Computed values

Crystal; System; Method; Remark; Result
amorphous SiO2 with 4.1 OH per nm²; "reaction O-Si(OEt)3* + H2O → O-Si(OH)(OEt)2* + EtOH (co-reactant's ligand exchange; following O-H* + Si(OEt)4 → O-Si(OEt)3* + EtOH; the grafted Si is bonded to one O of the surface), 1.45 nm² cell"; transition-state theory on r2SCAN+rVV10; "this method missed its lab check on barriers; a higher saddle may lie on the way; a lower path may exist; one patch of a glass that a learned potential made"; "log10 of the rate constant of crossing the barrier in s⁻¹ (from the adsorbed state, 300 °C) 2.7; log10 of the rate constant of crossing the barrier in s⁻¹ (from the adsorbed state, 400 °C) 3.9"
otherwise clean Si(001)-2×1, strained by +3.0% in its plane; "reaction SiH2Cl* → SiHCl* + H* (decomposition of an adsorbed fragment; the group's H moves to a surface Si atom that is three or more bonds from its site, and its Si atom bonds to a surface Si atom that is two bonds from its site) at the two atoms of one dimer (Si-SiH2Cl and Si-Cl), 2.51 nm² cell"; transition-state theory on rev-vdW-DF2//r2SCAN+rVV10; "r2SCAN+rVV10 missed its lab check on barriers; a bare dimer is flat rather than buckled in some state; a lower path may exist; on this stretched face a flat dimer may be lower"; "log10 of the rate constant of crossing the barrier in s⁻¹ (400 °C) 4.0; log10 of the rate constant of crossing the barrier in s⁻¹ (600 °C) 6.1; log10 of the rate constant of crossing the barrier in s⁻¹ (800 °C) 7.4; log10 of the rate constant of crossing the barrier in s⁻¹ (1000 °C) 8.4"
otherwise H-covered Si(001)-2×1; "reaction SiH2Cl2(g) → SiHCl2* + H* (dissociative adsorption; SiHCl2 goes to the Ge atom and H to the Si atom) at the two atoms of one dimer (bare Si and bare Ge), 2.36 nm² cell"; transition-state theory on HSE06-D3(BJ)//r2SCAN+rVV10; r2SCAN+rVV10 missed its lab check on barriers; "log10 of the rate constant of crossing the barrier in s⁻¹ (from the adsorbed state, 800 °C) 11.2; log10 of the rate constant of crossing the barrier in s⁻¹ (from the adsorbed state, 1000 °C) 11.3"